DFT results

compound; symmetry; case; functional; remark; result
amorphous HfO2 with 6.7 OH per nm²; -; "O atom (bonded to H and C, and to Hf of the surface; donating an H bond to O) of intact adsorbed hexafluoroacetylacetone (enol), coverage 0.84 per nm²"; r2SCAN ΔSCF on r2SCAN+rVV10 geometries; "its lab check passed, but had no case like this; one small patch, and a learned potential made the glass; at best metastable, as a reacted form is lower; a bond of the surface opens"; "O 1s binding energy (referenced to the vacuum level of the adsorbate-free surface, calibrated to one measured line) 538.11 eV; O 1s BE shift from the substrate signal 3.76 eV; initial-state component of the O 1s binding energy shift with respect to the substrate line 2.49 eV; final-state contribution to the O 1s core-level shift relative to the substrate peak 1.27 eV"
reaction HBr + Ge(OH)3(OSiH3) → SiH3(OH) + GeBr(OH)3 in aqueous solution; -; 1 M in pure H2O, no dissociation, no explicit solvent waters; LC-ωPBE-D3(BJ)/SMD//B3LYP-D4; checked against only a few measurements; change in Gibbs energy on reaction at 25 °C -26.8 kJ mol⁻¹
(101) surface of α-cristobalite SiO2 with 4.9 F/nm²; -; ligand transfer F* + Al(CH3)3 → CH3* + AlF(CH3)2, which hands CH3 to a top Si atom (originally bonded to 3 O and 1 F), 1.63 nm² surface cell; HSE06-D3(BJ)//r2SCAN+rVV10; not checked against measurements; "E_ads before reaction (negative = bound) -0.49 eV; E_rxn, isolated reactants to isolated products -0.77 eV; ΔE from separated reactants to adsorbed products, prior to desorption -1.41 eV; desorption energy of the product molecule 0.64 eV"
first transition state for Si-N bond cleavage by HF with H3O⁺ in the SiCN cluster model Si(CH3)(NH2)2-NHSiH3 in water; -; "3 further explicit waters, etchant at 1 mol/L, its parts already together, associative path; at this point: Si-F forms"; B3LYP-D4/C-PCM; -; "d(Si–N) for the bond to the leaving group 1.688 Å; magnitude of the imaginary vibrational frequency 122 cm^-1; incipient Si–F bond length 2.413 Å; angle between the incoming and leaving groups at the reaction center 76 deg"
bixbyite In2O3; Ia-3; O_{i}, charge -1, spin 1/2, about C1 symmetry, nucleus: In with 7 O at 2.15 to 2.42 Å, 2.15 Å from the atom with the most spin; PBEsol on HSE06 geometries; this charge is never the stable one; "CQ(¹¹⁵In) 154 MHz; spin-up minus spin-down electron count in the atom's Voronoi cell -0.004 electrons"
freestanding (0001)-oriented α-Al2O3 (corundum structure, R-3c) film 12 cation layers thick; -; hkl relative to a 4.8 Å × 4.8 Å × 13.0 Å cell, unpassivated; r2SCAN+rVV10; not checked against measurements; "cation layer 1 effective coordination number (layers numbered from the surface, mean of top and bottom) 4.3; cation layer 2 effective coordination number (layers numbered from the surface, mean of top and bottom) 5.9; cation layer 3 effective coordination number (layers numbered from the surface, mean of top and bottom) 5.8; cation layer 4 effective coordination number (layers numbered from the surface, mean of top and bottom) 5.8; cation layer 5 effective coordination number (layers numbered from the surface, mean of top and bottom) 5.8; cation layer 6 effective coordination number (layers numbered from the surface, mean of top and bottom) 5.8"
gas-phase dissociation Zr(OtBu)4 → Zr(OtBu)3 + OtBu; -; -; r2SCAN-D4//ωB97X-D3(BJ); not checked against measurements; bond cleavage energy at 0 K 4.79 eV
Be-substituted wurtzite ZnO (8.33% cation-site substitution); -; (0001) layer biaxially strained by +2%, one Zn44Be4O48 quasirandom cell, no configurational averaging; r2SCAN+rVV10; -; "density 5.578 g/cm³; effective frequency of polar phonons polarized perpendicular to c 406 cm^-1; effective polar phonon frequency for E ∥ c 376 cm^-1"
ZrCl4 adsorbed on Si-terminated ZrSi2(021) (axes c < a < b); -; -; RPBE//rev-vdW-DF2; the same calculation in rev-vdW-DF2 missed its lab check; "adsorbate binding energy (negative = attractive) 0.02 eV; reaction energy of formation from solid zirconium, gaseous HCl and gaseous H2 -5.48 eV"
monoclinic Ga2O3; -; Au_{Ga}, charge +2, on the Ga site with 6 O at 1.94 to 2.07 Å, atom: O with 2 Ga at 1.89 to 2.01 Å and 1 Au at 2.00 Å, 2.0 Å from the defect; r2SCAN ΔSCF; "such values missed their lab check; less sure, as charge may have moved towards the hole"; "O 1s core-level shift relative to the same site in the perfect crystal 1.35 eV; O 1s core-level binding energy shift relative to the average over O sites in the perfect crystal 1.12 eV; screening contribution to the O 1s binding-energy shift with respect to the corresponding site in the pristine crystal -0.72 eV"
a-InGaZnO (In:Ga:Zn = 2:1:3) with one O atom replaced by N; -; O site originally coordinated by Ga (1.89 Å) and two In (2.09, 2.19 Å), EF at the CBM, referenced to ½N2 and ½O2; HSE06; "a learned potential made the glass; not checked against measurements, and a related check on crystals missed; a single hole may be bound too weakly; one site in one model; may include the glass's own relaxation"; defect formation energy E^f[X^q] for q = 0 4.45 eV
a-InGaZnO4 obtained at a quenching rate of 270 K ps⁻¹; -; "O atom (bonded to 1 Ga and 3 Zn; 3.45 Å from the defect) at interstitial H (charge +1; as a hydroxyl; nearest metals In at 2.5 Å, Zn at 2.5 Å, Zn at 2.7 Å, Zn at 2.7 Å and In at 2.7 Å)"; LAK on r2SCAN geometries; "such values missed their lab check; a learned potential made the glass"; ¹⁷O quadrupole coupling constant (C_Q) -2.80 MHz
LiB; P6_3/mmc; r2SCAN-relaxed structure; HSE06; the lattice has imaginary phonons at 295 K in one or more functionals; "ρ₀λ product along a (constant mean free path approximation) 61.0 ×10⁻¹⁶ Ω m²; (ρ₀λ)_c, constant mean free path 7.60 ×10⁻¹⁶ Ω m²; ρλ (constant λ, from direction-averaged σ) 18.3 ×10⁻¹⁶ Ω m²"
BaMg2Pb2; P4/nmm; r2SCAN structure; r2SCAN with spin–orbit coupling + Boltzmann transport with a constant mean free path; not checked against measurements; "transverse Lorentz-force magnetoresistance Δρ/ρ (mean over three axes, B × MFP = 100 T nm) 3.1 %; transverse Lorentz-force magnetoresistance Δρ/ρ (mean over three axes, B × MFP = 1000 T nm) 100 %; longitudinal orbital MR ratio [ρ(B) − ρ(0)]/ρ(0) at Bℓ = 100 T nm, three-axis mean 0.86 %; longitudinal orbital MR ratio [ρ(B) − ρ(0)]/ρ(0) at Bℓ = 1000 T nm, three-axis mean 16 %"
gas-phase dissociative electron attachment e⁻ + CF3C≡CH → CF3CC⁻ + H; -; parent molecule: 3,3,3-trifluoropropyne; CCSD(T)//ωB97X-D3(BJ); not checked against measurements; 0 K thermochemical limit for the reaction 1.75 eV
tetragonal polymorph of ZrO2 (P42/nmc) with cerium replacing 12.5% of the host cations; -; Zr28Ce4O64 SQS supercell, one configuration, matched to the polar phase's (001) plane at +2% biaxial strain, own lowest-energy orientation; r2SCAN; "not checked against measurements; the tetragonal cell is distorted, and is tetragonal only on average"; mean optical dielectric constant 5.05
one Rh atom on free-standing monolayer GaS with one S vacancy in the upper face; -; at the transition state for passing through; r2SCAN+rVV10; -; "height above the mid-plane of the sheet -1.58 Å; QB(Rh) -0.10 e; Hirshfeld atomic spin moment, Rh 0.51 μ_B; total spin magnetic moment 1 μ_B; closest Rh–Ga distance 2.27 Å; closest Rh–S distance 2.29 Å"
ZnO; P63mc; Br on O's site at the prismatic stacking fault on (11-20), with a shift of 1/2[1-101], charge +1; HSE06 on r2SCAN geometries; not checked against measurements; ΔE_seg (site adjacent to the fault plane, nearest position, negative = segregation favored) -0.441 eV
NH2 on the bare (111) surface of bixbyite Y2O3; -; molecularly adsorbed at 0.52 per nm²; r2SCAN+rVV10; not checked against measurements; electronic adsorption energy ΔE_ads, exothermic negative -1.08 eV
gaseous PtS2; -; name: platinum disulfide; ωB97M-V//ωB97X-D3(BJ); "spin-contaminated; a ground state's spin is unsure"; E(cation, rearranged minimum) − E(cation, neutral geometry) -0.73 eV
surface reaction CH2C(O)CCO_ads → CHC(O)CCO_ads + H_ads on single-crystal Ir(211); -; -; RPBE//rev-vdW-DF2; not checked against measurements; ΔE_rxn (species adsorbed separately) -0.21 eV
bare (111) face of copper; -; "HfI4 adsorbed on a full inhibitor layer of pyridine (bound by pyridine → C5H4N* + ½ H2; 4.7 per nm²), at a gas pressure of 10 Pa, in a 1.48 nm² simulation cell"; transition-state theory on r2SCAN+rVV10; "not checked against measurements; with estimated vibrations"; log₁₀ of the equilibrium fractional surface coverage of the undissociated molecule at 250 °C, reactions excluded -9.1
gas-phase dissociation HfCl2(OiPr)⁺ → HfCl2⁺ + OiPr; -; -; ωB97M-V//ωB97X-D3(BJ); not checked against measurements; D(0 K) 5.89 eV
individual rhodium atom on otherwise adsorbate-free NiSi(010) (Pnma indexing, smallest lattice constant b); -; -; rev-vdW-DF2; "the same calculation in r2SCAN+rVV10 missed its lab check on barriers; probably depends on the cell's size; the thin slab distorts; the surface is metastable, as it has a lower form"; hopping diffusion barrier E_hop along the lowest-barrier direction 1.222 eV